Calculated properties

## orthorhombic Zn<sub>6</sub>LaCa<sub>5</sub> [Cmmm]
DFT-r2SCAN results
hyperbolic window width: 0.00 eV
average interband dielectric loss factor ε″ over the 800–2500 nm band: 30

## Pt3Ag2 [R-3m]
DFT-r2SCAN results
hyperbolic window width: 0.00 eV
average interband dielectric loss factor ε″ over the 800–2500 nm band: 41

## Ag2AuGa2 [C2/c]
DFT-r2SCAN results
hyperbolic window width: 0.00 eV
average interband dielectric loss factor ε″ over the 800–2500 nm band: 55

## BaAlSi [P-6m2]
DFT-r2SCAN results
hyperbolic window width: 0.20 eV
average interband dielectric loss factor ε″ over the 800–2500 nm band: 7.1